DFT results

ordered GeSb₂Se₁.₅Te₂.₅ (R3m, No. 160) by rev-vdW-DF2 -> ΔHf -0.16 eV/atom
ordered Hf₀.₅Zr₀.₅O₂ (I4₁md, No. 109) by SevenNet-l3i5 (machine-learned potential) -> ΔHf -3.40 eV/atom
W3Pt2Si4 (C2/m) by MACE-MPA-0 (machine-learned potential) -> ΔHf -0.18 eV/atom
SrPd₂As₂ (P4/nmm, No. 129) by optB88-vdW -> ΔHf -0.78 eV/atom
MgLi₂SiO₄ (P-3m1, No. 164) by SevenNet-0 (machine-learned potential) -> ΔHf -1.81 eV/atom
MgLa₂TiO₆ (P4/mmm, No. 123) by PBEsol -> ΔHf -3.23 eV/atom
Pb₂TaSnO₆ (P4/mmm, No. 123) by LAK (remark: doubtful: it includes the strain energy of another functional's geometry) -> ΔHf -1.98 eV/atom
Cu₅In (Pmm2, No. 25) by PBEsol -> ΔHf 0.08 eV/atom
PSe (P-3m1) by PET-OMat-S+D3(BJ) (machine-learned potential) -> ΔHf 0.06 eV/atom
GeAs₂S₂Te₂ (R3m, No. 160) by rev-vdW-DF2 -> ΔHf -0.01 eV/atom
ThCu₄Al₈ (I4/mmm, No. 139) by PBEsol -> ΔHf -0.29 eV/atom
Ge2Sn2S3Se (Pm) by LDA (remark: doubtful: it includes the strain energy of another functional's geometry) -> ΔHf -0.41 eV/atom